A Zn atom (bonded to 4 O at 1.91 to 2.01 Å) in In-Ga-Zn oxide (amorphous, 3:1:1 metal atomic ratio) (defect-free, melt-quenched sample 6) was studied in LAK on r2SCAN geometries (remark: such values missed their lab check; a learned potential made the glass), where its ⁶⁷Zn C_Q equals 17.0 MHz.
A Zn atom (bonded to 4 O at 1.90 to 2.06 Å) in amorphous gallium zinc oxide with an atomic Ga:Zn ratio of 1:5 (defect-free, melt-quenched sample 7) was studied in r2SCAN with semicore states (remark: such values missed their lab check; a learned potential made the glass), where its ⁶⁷Zn C_Q equals -12.0 MHz.
A Zn atom (bonded to 3 O; to 4 O without the defect; 2.08 Å from the defect) at an O vacancy (charge 0; the missing O was bonded to 1 In and 3 Zn; nearest metals Zn at 1.7 Å, In at 1.8 Å, Zn at 2.1 Å, Zn at 2.2 Å and Zn at 3.2 Å) in amorphous indium zinc oxide with an atomic In:Zn ratio of 1:5 was studied in HSE06 on r2SCAN geometries (remark: such values missed their lab check; a learned potential made the glass; includes a lasting rearrangement of the glass; the sign means little, as η is near 1), where its ⁶⁷Zn C_Q equals 21.3 MHz.
A Zn atom (bonded to 4 O; 2.11 Å from the defect) at an O vacancy (charge 0; the missing O was bonded to 2 In and 2 Zn; nearest metals Zn at 2.1 Å, Zn at 2.2 Å, In at 2.3 Å, In at 2.6 Å and Zn at 3.3 Å) in amorphous indium zinc oxide with an atomic In:Zn ratio of 1:2 was studied in HSE06 on r2SCAN geometries (remark: such values missed their lab check; a learned potential made the glass; the sign means little, as η is near 1), where its ⁶⁷Zn C_Q equals -24.8 MHz.
Within LAK on r2SCAN geometries, a Zn atom (bonded to 5 O at 1.98 to 2.10 Å) in amorphous In-Zn oxide (In:Zn = 5:1) (defect-free, quenched sample 5) (remark: such values missed their lab check; a learned potential made the glass) is found to have a ⁶⁷Zn C_Q of 15.5 MHz.
Within DFT (r2SCAN), a Zn atom (bonded to 3 O; to 4 O without the defect; 1.83 Å from the defect) at an O vacancy (charge 0; the missing O was bonded to 1 In, 1 Ga and 1 Zn; nearest metals Ga at 1.6 Å, Zn at 1.8 Å, In at 2.5 Å, Zn at 3.2 Å and Ga at 3.3 Å) in In-Ga-Zn oxide (amorphous, 1:2:1 metal atomic ratio) (remark: such values missed their lab check; a learned potential made the glass; the sign means little, as η is near 1) is found to have a ⁶⁷Zn C_Q of -16.1 MHz and an EFG asymmetry parameter η of 0.91.
A Zn atom (bonded to 4 O; 3.59 Å from the defect) at an O vacancy (charge +2; the missing O was bonded to 3 In and 1 Ga; nearest metals In at 2.2 Å, In at 2.3 Å, In at 2.5 Å, Ga at 2.6 Å and Ga at 3.1 Å) in In-Ga-Zn oxide (amorphous, 2:1:3 metal atomic ratio) was studied in DFT (r2SCAN) (remark: such values missed their lab check; a learned potential made the glass; the sign means little, as η is near 1), where its ⁶⁷Zn C_Q equals 16.4 MHz and its EFG asymmetry parameter η equals 0.93.
A Zn atom (neighbours O at 1.96, 2.08, 2.09 and 2.22 Å; H at 1.88 Å; nearest metal Zn at 2.96 Å; 1.88 Å from the defect) at an O vacancy holding one H (charge +1; as H on metal; the missing O was bonded to 4 Zn; nearest metals Zn at 1.9 Å, Zn at 2.0 Å, Zn at 2.0 Å, Zn at 3.0 Å and Zn at 3.5 Å) in amorphous indium zinc oxide with an atomic In:Zn ratio of 1:3 was studied in HSE06 on r2SCAN geometries (remark: such values missed their lab check; a learned potential made the glass), where its ⁶⁷Zn C_Q equals 13.3 MHz and its EFG asymmetry parameter η equals 0.74.